Computed values

## barium molybdenum oxide Ba$_2$MoO$_4$ (Immm)
r²SCAN+U results
nearest neighbours (Mo–O): 1.99 Å
nearest neighbours (Ba–O): 2.67 Å

## Ba$_2$MgAsP (Cmc2$_1$)
r²SCAN+rVV10 results
nearest neighbours (Mg–P): 2.63 Å
nearest neighbours (Mg–As): 2.82 Å
nearest neighbours (Ba–P): 3.13 Å

## tantalum tetratelluride (TaTe$_4$) (P4/mcc)
r²SCAN+rVV10 results
nearest neighbours (Ta–Te): 2.88 Å

## Sr$_2$La$_2$MgTi$_3$O$_{12}$ (P1)
r2SCAN meta-GGA results
nearest neighbours (Ti–O): 1.89 Å
nearest neighbours (Mg–O): 2.04 Å
nearest neighbours (La–O): 2.41 Å
nearest neighbours (Sr–O): 2.50 Å